r2SCAN meta-GGA gives a (010) slab of scotlandite (PbSO$_3$) (10.6 Å film) a specific surface energy of 0.4 J/m².
MACE-MPA-0 (machine-learned potential) predicts that a (010) slab of ZnCl$_2$ (space group Pna2$_1$) (7.8 Å film) has a specific surface energy of 0.2 J/m².
DFT (PBE) gives a (110) slab of TiCu$_2$Al (space group P4mm) (6.2 Å film) a specific surface energy of 1.5 J/m².
RPBE gives a (100) slab of Sn$_2$SSe (space group Pmn2$_1$) (6.2 Å film) (remark: doubtful: it includes the strain energy of another functional's geometry) a specific surface energy of 0.2 J/m².
DFT (PBEsol) predicts that a (100) slab of Cu$_3$Si (space group I4/mmm) (7.2 Å film) has a specific surface energy of 1.6 J/m².
r2SCAN+rVV10 predicts that the (11-20) surface of In2GaAl2As5 (space group R3m) (4.1 Å film) (remark: doubtful: it includes the strain energy of another functional's geometry) has a specific surface energy of 0.6 J/m².
DFT (PBEsol) predicts that a (110) slab of TaNbC$_2$ (space group P4/mmm) (6.7 Å film) has a specific surface energy of 1.8 J/m².
revPBE gives the (010) surface of SnGeS2 (space group Cm) (3.9 Å film) (remark: doubtful: it includes the strain energy of another functional's geometry) a specific surface energy of -0.1 J/m².
PET-MAD-S 1.6 (machine-learned potential) gives a (11$\bar{2}$0) slab of CdSnAs$_2$ (space group R$\bar{3}$m) (6.0 Å film) a specific surface energy of 0.6 J/m².
DFT (PBE) predicts that a (001) slab of alpha-Ti$_3$O$_5$ (4.9 Å film) (remark: doubtful: it includes the strain energy of another functional's geometry) has a specific surface energy of 0.8 J/m².
DFT-LDA predicts that a (0001) slab of ecandrewsite (ZnTiO$_3$) (13.8 Å film) (remark: doubtful: it includes the strain energy of another functional's geometry) has a specific surface energy of 1.0 J/m².
BLYP predicts that a (11$\bar{2}$0) slab of wurtzite CdS (8.3 Å film) (remark: doubtful: it includes the strain energy of another functional's geometry) has a specific surface energy of 0.2 J/m².
r2SCAN meta-GGA predicts that a (11$\bar{2}$0) slab of Ca$_2$N (space group R$\bar{3}$m) (7.1 Å film) (remark: doubtful: it includes the strain energy of another functional's geometry) has a specific surface energy of 0.9 J/m².
DFT (PBE) gives a (11$\bar{2}$0) slab of NiAl$_2$ (space group P$\bar{3}$m1) (7.0 Å film) (remark: doubtful: it includes the strain energy of another functional's geometry) a specific surface energy of 1.4 J/m².
MACE-MPA-0 (machine-learned potential) predicts that a (100) slab of TiNiGe$_2$ (space group Pmn2$_1$) (7.7 Å film) has a specific surface energy of 1.2 J/m².
DFT (PBE) predicts that the (10-10) surface of Sn3SSe2 (space group P-3m1) (14.4 Å film) (remark: doubtful: it includes the strain energy of another functional's geometry) has a specific surface energy of 0.2 J/m².